the reaction HI* + O* → OH* + I* on Si-terminated IrSi(011) (axes b < a < c); harmonic transition-state theory on rev-vdW-DF2 (remark: this method missed its lab check on barriers); log10 of the forward rate constant in s⁻¹ at 200 °C, per site at unit coverages 11.8; log10 of the forward rate constant in s⁻¹ at 300 °C, per site at unit coverages 12.0; log10 of the forward rate constant in s⁻¹ at 400 °C, per site at unit coverages 12.1; log10 of the backward rate constant in site⁻¹ s⁻¹ at 300 °C and unit coverages -8.0
(10-14) facet of MgCl2, reaction Mg(PMe3)2* + 2 Cl* → Mg vacancy + MgCl2(PMe3)2(g) at a top Mg atom (originally bonded to 5 Cl), 1.56 nm² surface cell; ωB97M-V//r2SCAN+rVV10 (remark: not checked against measurements; a state may be metastable); ΔE_des of the etch product 2.77 eV
NH2O⁻-mediated Si–O bond scission in the SiO2 model cluster Si(OH)2F-OSi(OH)3 in water, microsolvated by 3 extra waters, 1 mol/L etchant, associative route; PBE0-D3(BJ)/SMD//B3LYP-D4 (remark: this method missed its lab check); ΔG‡(25 °C, largest rise from reactants or any earlier minimum) 71.4 kJ/mol; base-10 logarithm of the per-bond Eyring rate in s⁻¹ at 25 °C and an etchant concentration of 1 mol L⁻¹ 0.3
an isolated pair of neutral N and Se atoms, lowest electronic state found, classical scattering by the repulsive part of the potential, by centre-of-mass energy; scalar-relativistic CCSD(T) (remark: not checked against measurements); transport cross-section σtr at E = 100 eV 2.46 Å²
Rh3Pb2S2 (space group R-3m), r2SCAN structure; LAK; resistivity–mean free path product for transport along a, constant-λ approximation 21.9 ×10⁻¹⁶ Ω m²; (ρ₀λ)_c, constant mean free path 29.3 ×10⁻¹⁶ Ω m²; constant-mean-free-path ρλ (harmonic mean over the three principal axes) 23.9 ×10⁻¹⁶ Ω m²
clean surface of InGaZnO4 in the amorphous phase, C atom (in C6H18N3Si; bonded to 3 H and N; C-N 1.48 Å) of reacted SiH(NMe2)3 (split into C6H18N3Si (on O and Zn) and H (on Ga)), θ = 0.86 nm⁻²; HSE06 ΔSCF on r2SCAN+rVV10 geometries (remark: not checked against measurements; one small patch, and a learned potential made the glass; other products may be lower); C 1s core-level shift relative to C bonded to 3 H and N in gas-phase SiH(NMe2)3 0.85 eV
gas-phase dissociative ionization e⁻ + Rh(Me-amd) → Rh⁺ + Me-amd + 2 e⁻, Me-amd: N,N'-dimethylacetamidinato; ωB97M-V//ωB97X-D3(BJ) (remark: not checked against measurements; a ground state's spin is unsure; an atom's spin-orbit lowering may be too small); Eth (thermochemical, 0 K) 10.12 eV
amorphous Ga-Zn oxide (Ga:Zn = 1:1), O atom (bonded to 2 Ga and 1 Zn; 2.57 Å from the defect) at interstitial H (charge -1; as a hydroxyl; nearest metals Ga at 2.4 Å, Ga at 2.5 Å, Zn at 2.5 Å, Ga at 2.7 Å and Ga at 2.9 Å); LAK on r2SCAN geometries (remark: such values missed their lab check; a learned potential made the glass; metals trap two of the electrons, and in HSE06 such forms are almost never as stable as charge +1; includes a lasting rearrangement of the glass); ¹⁷O C_Q 5.43 MHz
a-HfSiO4, one Ar atom, lowest-energy interstitial site of one cell, centre 2.63 Å from the nearest pristine host atom, shortest contact with the host Ar···O 2.77 Å, static configuration; r2SCAN+rVV10 (remark: a learned potential made the glass); highest harmonic vibrational wavenumber of the guest in the rigid glass 170 cm^-1; 2nd highest harmonic vibrational wavenumber of the guest in the rigid glass 90 cm^-1; 3rd highest harmonic vibrational wavenumber of the guest in the rigid glass 70 cm^-1
bare Ru(0001), Pt atom (in C2H6Pt; bonded to 2 C, and to 3 Ru of the surface) of reacted Pt(MeCp)Me3 (split into C2H6Pt (on Ru), C6H7 (on Ru) and CH3 (on Ru)), coverage 0.99 per nm²; RPBE ΔSCF on r2SCAN+rVV10 geometries (remark: not checked against measurements; other products may be lower; less sure for a transition metal in a compound); core-level Pt 4f7/2 binding-energy shift (relative to Pt bonded to 8 C in gaseous Pt(MeCp)Me3, after adding the adsorbate-free surface's work function) -2.19 eV
GaN, Si_N, total magnetization (μB): 0 for q = +5, 1 for q = +4; r2SCAN meta-GGA (remark: it has rearranged away from the named sites; one charge is never the lowest (negative U); the same atoms are lower as another defect; an unsure charge correction; this method missed its lab check); (4+/5+) thermodynamic transition level above the valence band edge 0.10 eV; (4+/5+) thermodynamic transition level below the conduction band edge 2.26 eV
SiOCH model surface of methylated a-SiO2 (2.8 Si-CH3/nm², 1.4 OH/nm²), inhibitor layer of FC6H4NH2 (bound by FC6H4NH2 → C6H5NF* + H*, opening a bond of the surface), 1.45 nm² supercell, coverage of 0.7 molecules/nm²; r2SCAN+rVV10 (remark: one patch of a glass that a learned potential made; the slab may have a lower form; this layer may not form); ⟨d(N–Si)⟩ for bonds to the surface 1.72 Å; mean fragment charge (Bader) for the largest adsorbed piece of a molecule -0.80 e; change in the surface-normal dipole moment per cell compared with the uninhibited surface, positive if its positive end is on the vacuum side -0.07 e Å
SiO2 on Si(001) (model 2), Si atom (bonded to 3 Si at 2.28 to 2.35 Å; 0.0 Å from the defect's centre; 1.2 Å into the Si from the interface) at a Si dangling bond (backed by three Si, a centre of the Pb family) (charge -1; 1.2 Å into the Si from the interface) in a stack; PBEsol ΔSCF on HSE06 geometries (remark: atoms' shifts narrowly missed their lab check; one small model of the interface; the frozen core made Si's shifts 12% too large in test molecules); Si 2p binding energy minus its mean over interior atoms of the silicon without the defect -1.31 eV; Si 2p core-level shift in the initial-state approximation, relative to the average for atoms inside the silicon in the absence of the defect -1.35 eV; contribution of final-state effects to ΔEB(Si 2p), measured from the mean EB inside the Si without the defect 0.04 eV
ZnO (space group P63mc), Ga_Zn at the inversion domain boundary with the IDB* structure on the (10-10) plane, defect charge of +1; HSE06 on r2SCAN geometries (remark: not checked against measurements); E_seg at the site nearest the fault plane, negative for binding 0.050 eV; ΔE_seg (most favorable site near the fault, negative = segregation favored) -0.087 eV
dissociative attachment process e + SiHF2Br → F + SiHFBr⁻ in the gas phase; PBE0-D3(BJ)//ωB97X-D3(BJ) (remark: not checked against measurements); Eth (thermochemical, 0 K) 4.39 eV
Ca/V co-substituted AlN in the layered hexagonal phase, kept flat, with cation-site fractions of 8.33% and 4.17%, respectively, cell and ions relaxed to zero stress, single Al42Ca4V2N48 SQS cell; r2SCAN+rVV10; average effective coordination number of N 4.3; mean bond distance of N to its bonded neighbours 1.953 Å